Calculated properties

r2SCAN+rVV10 predicts that the band of the C-C stretch of CH3 bonded to C (mixed with the N-C stretch of CH3 bonded to N; the higher in wavenumber of 2 such; 2 modes per cell) at the reacting site after the step N-H* + Hf(NEtMe)4 → N-Hf(NEtMe)3* + HNEtMe on α-cristobalite SiO2(101) with a surface NH2 density of 4.9 nm⁻² (1.6 nm² supercell) (remark: such values missed their lab check in r2SCAN+rVV10; one of several forms of this termination; the product may have lower forms) has a harmonic wavenumber of the band's lowest mode of 1007 cm-1, a harmonic wavenumber of the band's highest mode of 1041 cm-1, a harmonic wavenumber (as seen by a field normal to the surface) of 1033 cm-1 and a harmonic wavenumber (as seen by a field parallel to the surface) of 1020 cm-1.